First-principles data

Compound, Space group, Case, Functional, Remark, Result
MgHfN2, I41/amd, -, DD-r2SCANH with spin-orbit coupling, -, calculated band gap 1.9 eV
MgAg5, Cmmm, -, revTPSS, -, density 9.25 g/cm³; states at Fermi level 0.28 per eV per atom
BaBPO5, P3221, (21-30) surface, r2SCAN+rVV10, -, surface energy 0.8 J/m²
Sr2Bi2O2Te3, "C2/m, No. 12", -, Boltzmann equation in r2SCAN+rVV10, -, "share of the lattice thermal conductivity that is tunnelling between modes at 300 K by the Boltzmann equation in r2SCAN 6.85 %; ratio of the best direction's lattice thermal conductivity to the worst's at 300 K by the Boltzmann equation in r2SCAN 2.98; lattice thermal conductivity in r2SCAN with dispersion forces at 300 K in the worst direction 0.83 W/(m K); mean width of the phonons, as a share of their frequency, in r2SCAN with dispersion forces at 300 K 1.9 %; mean lattice thermal conductivity at 300 K by the Boltzmann equation in r2SCAN 1.58 W/(m K)"
ZrVO4, "P2/c, No. 13", -, DFT-r2SCAN, without scattering by spins, lattice thermal conductivity along a at 300 K by the Boltzmann equation in r2SCAN 9.55 W/(m K); lattice thermal conductivity along b at 300 K by the Boltzmann equation in r2SCAN 6.31 W/(m K); lattice thermal conductivity along c at 300 K by the Boltzmann equation in r2SCAN 10.27 W/(m K); mean lattice thermal conductivity with one isotope of each element at 300 K by the Boltzmann equation in r2SCAN 8.84 W/(m K); lattice thermal conductivity in its best direction at 300 K by the Boltzmann equation in r2SCAN 10.79 W/(m K)
Mn3Fe3Ga2, P-4m2, "double counting: fixed, bands: r2scan, kelvin: 600, wavelength: 5000", "r2SCAN+DMFT at 600 K with a fixed double counting, paramagnetic, from the conductivity under 0.5 eV", -, plasma energy of the conductivity under 0.5 eV by DMFT 4.04 eV
Mg3ZnTe4, "I-42m, No. 121", -, DFT-r2SCAN, -, "electronic permittivity 5.55; lowest optical vibration at Γ 58 cm⁻¹; highest vibration at Γ, with the longitudinal shift 292 cm⁻¹"
Cu2ZnSiTe2Se2, Fmm2, -, r2SCAN's bands fitted to HSE06's (with spin-orbit coupling), -, "band gap of the bands used, in HSE06 with spin-orbit coupling 0.86 eV"
SnGeO4, I-4, -, r2SCAN+rVV10, -, "density-of-states mass of the electrons 0.48 mₑ; density-of-states mass of the holes 15.33 mₑ; electrons' least distance to the next band, among the states near their edge 4.87 eV; electron mass in the lightest direction 0.46 mₑ; electron mass in the heaviest direction 0.51 mₑ; distance from the electrons' edge to the other spin's 0.00 eV"
tetragonal CaTiO3, I4/mcm, (100) surface, DFT-r2SCAN, -, ionization potential 6.5 eV
Sr2FeAlO6, "P4/mmm, No. 123", -, DFT-r2SCAN, -, density 5.39 g/cm³; energy above competing phases 18 meV/atom; cohesive energy 5.48 eV/atom; states at Fermi level 0.25 per eV per atom
Pb2Y2O7, "Fd-3m, No. 227", -, DFT-r2SCAN, -, lattice thermal conductivity along a at 300 K by the Boltzmann equation in r2SCAN 4.62 W/(m K); lattice thermal conductivity along b at 300 K by the Boltzmann equation in r2SCAN 4.62 W/(m K); lattice thermal conductivity along c at 300 K by the Boltzmann equation in r2SCAN 4.62 W/(m K); free path beyond which half of the heat is carried at 300 K by the Boltzmann equation in r2SCAN 84.1 nm; mean lattice thermal conductivity with one isotope of each element at 300 K by the Boltzmann equation in r2SCAN 4.63 W/(m K); share of the heat-carrying phonons' scattering that is by four-phonon collisions at 300 K by the Boltzmann equation in r2SCAN 8.0 %
Sr2PrInTe5, "Cmc2_1, No. 36", carriers: both, HSE06 with spin-orbit coupling where it matters, without spin-orbit coupling, mean electron mass 0.31 electron masses
Ba2Sc2O5, "Pbam, No. 55", "temperature: 300, carriers: electrons, doping: 19", DFT-r2SCAN, -, "ratio of the best axis's peak power factor with electrons at 300 K by AMSET to the worst axis's at that doping 7.0; peak figure of merit with electrons at 300 K for an assumed lattice 0.10; electrons' deformation potential 2.3 eV; electronic permittivity, as AMSET was given it 4.1; static permittivity, as AMSET was given it 17.7; polar phonon's effective energy 56 meV"
orthorhombic CaMoO3, -, -, r2SCAN+U+rVV10, -, calculated band gap 1.2 eV
YS2, "C2/m, No. 12", -, Boltzmann equation in the hybrid HSE06, -, "share of the lattice thermal conductivity that is tunnelling between modes at 300 K by the Boltzmann equation in HSE06 1.43 %; ratio of the best direction's lattice thermal conductivity to the worst's at 300 K by the Boltzmann equation in HSE06 1.26; lattice thermal conductivity in its worst direction at 300 K by the Boltzmann equation in HSE06 7.47 W/(m K); mean width of the phonons, as a share of their frequency, at 300 K by the Boltzmann equation in HSE06 1.05 %; mean lattice thermal conductivity in HSE06 at 300 K 8.24 W/(m K)"
Ca2IrPdP2, "Pmc2_1, No. 26", -, "the Boltzmann equation for a metal (r2SCAN, scaled by Ziman's formula, with PBEsol's spin-orbit correction)", -, phonon-limited resistivity at 77 K by Ziman's formula 20.45 μΩ cm
B2 ScAl (2 1 1) surface, -, -, r2SCAN+rVV10, -, surface energy 1.7 J/m²
MoZn3, "I4/mmm, No. 139", spin-orbit: if heavy, DFT-r2SCAN, -, "logarithmic mean energy of the phonons that couple in r2SCAN, with any correction for spin-orbit coupling 12.4 meV; London penetration depth without defects in r2SCAN, with any correction for spin-orbit coupling 62 nm; coherence length without defects in r2SCAN, with any correction for spin-orbit coupling 926 nm; product of λ and the phonons' mean square energy 101 meV²"
skutterudite IrP3, "Im-3, No. 204", -, DFT-r2SCAN, -, volume 16 Å³ per atom
Ag2CdSnTe3S, "P1, No. 1", -, DFT-HSE06, -, calculated band gap 0.9 eV
Nb2Te, C2/m, -, DFT-r2SCAN, -, ratio of the second-greatest to the greatest of the three principal plasma energies 0.95; share of sunlight that a flat surface absorbs 44 %; transmittance of daylight through a film 200 nm thick 0.00 %; plasmonic quality −ε1/ε2 at 555 nm 0.00; reflectance at 555 nm 52 %; contrast of the reflectance between polarisations at 555 nm 6 points
Cr2Ru, "I4/mmm, No. 139", -, DFT-PBEsol, -, shear modulus 100 GPa; Young's modulus 269 GPa
Li3ScBr6, "C2, No. 5", -, DFT-r2SCAN, -, Debye mean of the sound speeds 1.87 km/s; highest sound speed in any direction 3.49 km/s; lowest sound speed in any direction 1.29 km/s; acoustic impedance of a polycrystal 10.6 MRayl; least lattice thermal conductivity at 300 K by Cahill's model 0.40 W/(m K)
Sc6As5Te, C2/m, -, DFT-PBEsol, -, shear modulus 57 GPa; Young's modulus 141 GPa
Sr4In2N, "I4_1/amd, No. 141", -, DFT-r2SCAN, -, volume 30 Å³ per atom
Li6MgAl2, R-3m, -, DFT-r2SCAN, -, density 1.28 g/cm³; energy above competing phases 15 meV/atom; cohesive energy 2.15 eV/atom; states at Fermi level 0.29 per eV per atom
Ag2InAlO4, "P-3m1, No. 164", -, r2SCAN's bands fitted to HSE06's (with spin-orbit coupling), -, "band gap of the bands used, in HSE06 with spin-orbit coupling 2.03 eV"
BaIn2Te4, "Cccm, No. 66", -, r2SCAN+rVV10, -, lattice thermal conductivity along a at 300 K by the Boltzmann equation in r2SCAN 2.01 W/(m K); lattice thermal conductivity along b at 300 K by the Boltzmann equation in r2SCAN 1.23 W/(m K); lattice thermal conductivity along c at 300 K by the Boltzmann equation in r2SCAN 1.15 W/(m K); free path beyond which half of the heat is carried at 300 K by the Boltzmann equation in r2SCAN 29.8 nm; mean lattice thermal conductivity with one isotope of each element at 300 K by the Boltzmann equation in r2SCAN 1.47 W/(m K); share of the heat-carrying phonons' scattering that is by four-phonon collisions at 300 K by the Boltzmann equation in r2SCAN 9.2 %
Al2SbP, "I-42d, No. 122", -, HSEsol, -, static permittivity 11
Mn5GeSi2, "Amm2, No. 38", -, DFT-r2SCAN, -, mean ε2 of the transitions between bands from 800 to 2500 nm 29.1; mean absorption of a small sphere in water from 700 to 1350 nm 5.0 μm² per μm³; mean absorption of a small sphere in water from 400 to 700 nm 16.1 μm² per μm³
SrZrP2, "R-3m, No. 166", -, DFT-r2SCAN, -, energy given off in reacting with ice 1.82 eV per molecule; mass that the first step takes up from ice 3.2 %